Simulation summary

formula & space group & case & functional & remark & result \\
\hline
Y2TiLi6 & P6/mmm, no. 191 & - & DFT-PBEsol & doubtful & average DOS within approximately ±0.2 eV of the Fermi level 1.018 states/eV per atom; largest on-site spin moment 1.809 μB \\
TiMoPtSi3 & Amm2, no. 38 & +1.2% uniaxial strain along [001] & PET-OMAD-S (machine-learned potential) & - & mean atomic volume 14 Å³ per atom \\